{"formula": "AlGaZn₃O₆", "sg": "R3m", "xc": "r2SCAN", "remark": "doubtful: it includes the strain energy of another functional's geometry", "ΔHf [eV per atom]": -2.1}
{"formula": "Ga₄CoTh", "sg": "Cmcm", "case": "uniaxial [001] strain of -1.5%", "xc": "PET-OMat-S (machine-learned potential)", "V/N [Å³ per atom]": 18}
{"formula": "Mn₂RbAsSe", "sg": "I4̄m2", "xc": "PBEsol", "remark": "not the ground state", "D(E) averaged from about 0.2 eV below to about 0.2 eV above EF [states/eV per atom]": 0.593, "degree of spin polarisation around EF [%]": -22.53, "maximum atom-resolved spin moment [μB]": 3.771}
{"formula": "Ga₉Ni₃Si", "sg": "P6₃/mmc", "xc": "PBE", "ΔHf [eV per atom]": -0.1}
{"formula": "NiIr₅Ge₃Si₃", "sg": "Imm2", "xc": "SevenNet-l3i5 (machine-learned potential)", "softest optical mode frequency at q = 0 (negative if unstable) [cm^-1]": -34.31}
{"formula": "Bi₂SnTe₄", "case": "nanosheet, in the unit cell of GeBi₂Te₄", "xc": "PBEsol", "remark": "without LO-TO splitting", "ω_max(Γ) [cm^-1]": 151}
{"formula": "Fe4As", "sg": "Pm-3m", "xc": "PET-OMat-S (machine-learned potential)", "remark": "doubtful: the cell is unstable against strain in DFT", "C11 [GPa]": 237.9, "C12 [GPa]": 23.10, "C44 [GPa]": -28.47}
{"formula": "HfTi3Si4", "sg": "Pmmm", "xc": "r2SCAN", "cell parameter a [angstrom]": 3.694, "lattice parameter b [angstrom]": 3.832, "cell parameter along the c axis [angstrom]": 8.570, "density [g/cc]": 5.946, "average nearest-neighbour interatomic distance [angstrom]": 2.661, "shortest Hf–neighbor distance in the first coordination shell [angstrom]": 2.661}
{"formula": "CuTe₂I", "sg": "P2₁/c", "case": "[001]–[010] shear strain: +2.25%", "xc": "r²SCAN+D3(BJ)", "reciprocal of the direction-averaged inverse hole effective mass [m_e]": 0.793, "strain-induced change in total energy [meV/atom]": 0.669, "τ [GPa]": 0.303}
{"formula": "Bi₄Sb₂Te₉", "sg": "C2/m", "xc": "HSE06@PBE", "computed direct band gap [eV]": 0.392}
{"formula": "MoW₃O₁₂", "sg": "I4mm", "xc": "RPBE", "V/N [Å³ per atom]": 15}
{"formula": "PbGeSi4N8", "sg": "F-43m", "xc": "GLLB-SC", "conduction-band effective mass [m_e]": 0.22}
{"formula": "TiV2NbSi4", "sg": "Pmm2", "xc": "PBEsol", "V/N [Å³ per atom]": 14}
{"formula": "Ta₂CaSrO₆", "sg": "Imm2", "xc": "LDA", "D(E) averaged from about 0.2 eV below to about 0.2 eV above EF [states/eV per atom]": 0.268}
{"formula": "ZrSi5N8", "sg": "Pm", "case": "+3% biaxial strain in the (010) plane", "xc": "PBE", "longest Si bond length in the first coordination shell [angstrom]": 1.893, "relative change in the (010) interplanar spacing [%]": -1.151}
{"formula": "MoWSTe₃", "sg": "Pmc2₁", "case": "+1% biaxial strain parallel to (001)", "xc": "rev-vdW-DF2", "computed direct band gap [eV]": 0.813}